ZnHg₂S₃ (Cmc2₁, no. 36), start: r²SCAN, carriers: electrons by G0W0 from r2SCAN, with spin-orbit coupling where it matters, averaged at 300 K, over all directions => mean electron mass by G0W0 0.12 mₑ
Al₂ZnGeN₄ (Pmn2₁, no. 31) by G0W0 from r2SCAN, with spin-orbit coupling where it matters, averaged at 300 K, over all directions => mean electron mass by G0W0 0.265 mₑ